First-principles data

When a Hᵢ-V_Ga pair in ZnGaInO₄ [P2/m] (ordered cation arrangement, net magnetization 1 μB (q = -1), 0 μB (q = -2)) is calculated with HISS (remark: one charge is never the lowest (negative U); such values missed their lab check), the Franck–Condon relaxation energy in charge state -1 after a vertical transition from charge state -2 is 1.15 eV, the Huang-Rhys parameter for charge state -1, from the relaxed geometry of charge state -2 is 43, the effective phonon frequency ħΩ for charge state -1 in the -1/-2 configuration coordinate diagram is 23 meV, the Franck–Condon relaxation energy in charge state -2 after a vertical transition from charge state -1 is 1.43 eV, the Huang-Rhys parameter for charge state -2, from the relaxed geometry of charge state -1 is 45 and the effective phonon frequency ħΩ for charge state -2 in the -1/-2 configuration coordinate diagram is 28 meV. When the reaction Hf(NEtMe)4 → HfC12H32N4(H)* (in which the surface's O-H bond parts, with what it took from the surface in brackets; Hf(NEtMe)4 = tetrakis(ethylmethylamido)hafnium) at a full inhibitor layer of aniline (bound by aniline + OH* → C6H6N* + H2O; 4.2 per nm²), less one molecule per cell, on amorphous HfO₂ surface with an OH density of 6.7 nm⁻² (1.19 nm² periodic slab model) is calculated with r2SCAN+rVV10 (remark: one patch of a glass that a learned potential made), the transition-state Bader charge of the reacting O atom is -1.31 e, the transition-state Bader charge of the reacting H atom is 0.58 e, the transition-state Bader charge of the reacting Hf atom is 2.40 e and the transition-state Bader charge of the reacting N atom is -1.22 e. When the reaction O-H* + GeCl4 → O-GeCl3* + HCl (first ligand exchange) on α-cristobalite SiO2(101) with 4.9 single silanols per nm² (1.63 nm² cell) is calculated with r2SCAN+rVV10 (remark: charges from the smooth valence density), the transition-state Bader charge of the reacting oxygen atom is -1.45 e, the transition-state Bader charge of the reacting hydrogen atom is 0.69 e, the transition-state Bader charge of the reacting germanium atom is 2.02 e and the transition-state Bader charge of the reacting chlorine atom is -0.65 e. We ran rev-vdW-DF2 on the reaction RhCl3* + H* → RhCl2* + HCl* on Si-terminated MnP-type RhSi(011) (axes b < a < c) (remark: the saddle is only one stage's, and another may be higher; DFT didn't follow the whole path) and found that its breaking Rh-Cl bond distance at the TS is 2.48 Å, its Cl–H distance in the transition state, forming bond is 1.52 Å, its TS imaginary mode frequency with a frozen slab (absolute value) is 262 cm-1, its net Bader charge of the adsorbate at the transition state is -1.39 e and its zero-point vibrational energy correction to the forward reaction barrier is -0.12 eV. We ran rev-vdW-DF2 on Ni/Si-terminated NiSi(111) with one Si atom 4.9 Å below the surface replaced by H (axes b < a < c, H sits at the side of the vacancy, whose formation is included) (remark: this method missed its lab check on pure metals) and found that its substitution energy (H taken from gaseous ½ H2, Si returned to solid Si) is 1.67 eV. When the gas-phase dissociation SrMe2⁺ → SrMe⁺ + CH3 is calculated with ωB97M-V//ωB97X-D3(BJ) (remark: not checked against measurements), the E_diss at 0 K is 0.48 eV. When an isolated neutral K–Fe atom pair (head-on approach along the lowest potential curve found, at the stated c.m. energy) is calculated with scalar-relativistic PBE0 (remark: not checked against measurements), the closest-approach distance at 1000 eV is 0.4914 Å and the closest-approach distance at 3000 eV is 0.3288 Å. We ran r2SCAN+rVV10 on an unsupported 8-cation-layer (101) slab cleaved from ferroelectric o-ZrO₂ (Pca21) (polar axis along c, 1 H₂O adsorbed on each surface and 1 H⁺ transferred from the positive to the negative surface per 37 Å² cell) (remark: not checked against measurements) and found that its percent change in the distance between cation planes 7 and 8 with respect to the bulk (counting from the positively polarized surface) is -4.5 %.